Formula; Symmetry; System; Functional; Remark; Result
wurtzite GaN; P63mc; Cl migration by the interstitial mechanism, path: the lowest for long-range travel within one plane, charge -1; DFT-r2SCAN; "a rival form or path lies close; not checked against measurements"; "migration energy E_m at ΔV/V_0 = -1.5% (hydrostatic) 1.360 eV; migration energy E_m at ΔV/V_0 = +1.5% (hydrostatic) 1.179 eV; migration energy at -2% biaxial strain in the (001) plane 1.588 eV; migration energy at +2% biaxial strain in the (001) plane 0.980 eV; E_m under [100] uniaxial stress at -1% strain (most favourable orientation) 1.300 eV; E_m under [100] uniaxial stress at +1% strain (most favourable orientation) 1.211 eV"
LiPdAl2; Fm-3m; -; PBEsol + Boltzmann transport with electron-phonon scattering; the same calculation in r2SCAN missed its lab check on Hall coefficients for a constant mean free path; "ordinary low-field Hall coefficient R_H at 295 K (negative for electrons) 1.77 ×10⁻¹⁰ m³/C; lattice-scattering-limited Hall mobility at 295 K 31 cm2/V·s"